DFT results

With an NMR calculation (GIPAW in PBEsol, calibrated on measured shifts), we obtain for spinel zinc gallate (element: Ga) an average ⁷¹Ga chemical shift of 94 ppm.